Simulation summary

r2SCAN gives the (001) surface of aluminum telluride (space group #122) a surface energy of 0.13 J/m2. r2SCAN gives the (110) surface of CaNd2Os3Si9 (space group Cmmm) a surface energy of 1.13 J/m2. r2SCAN predicts that the (11-23) surface of OsRe3Zr2 (space group #148) has a surface energy of 2.97 J/m2. r2SCAN predicts that the (111) surface of CCa3O5 (space group #62) has a surface energy of 0.95 J/m2. r2SCAN predicts that the (100) surface of Ag2BiBr2F3 (space group C2/m) has a surface energy of 0.05 J/m2. r2SCAN gives the (221) surface of johachidolite (AlB3CaO7) a surface energy of 1.14 J/m2. r2SCAN predicts that the (10-12) surface of N3Ti2V (space group #194) has a surface energy of 2.00 J/m2. r2SCAN predicts that the (001) surface of Ti2ZnN (space group Cmcm) has a surface energy of 1.80 J/m2. r2SCAN+rVV10 gives the (105) surface of Ac2O2Te (space group #139) a surface energy of 0.91 J/m2. r2SCAN+rVV10 predicts that the (101) surface of KMoPb12S14 (space group #1) has a surface energy of 0.48 J/m2. r2SCAN predicts that the (100) surface of SrCa2N2 (space group C2/m) has a surface energy of 0.65 J/m2. r2SCAN gives the (101) surface of Li4Cu2SbAsS8 (space group P-4) a surface energy of 0.40 J/m2. r2SCAN+rVV10 predicts that the (001) surface of ordered In0.8Ga0.2Te (space group #63) has a surface energy of 0.12 J/m2. r2SCAN predicts that the (11-20) surface of Al7CuZr4 (space group #164) has a surface energy of 1.78 J/m2. r2SCAN gives the (103) surface of F6Mg2Pd (space group #136) a surface energy of 0.82 J/m2. PBEsol gives the (001) surface of GaIr3Ti2 (space group #12) a surface energy of 2.29 J/m2.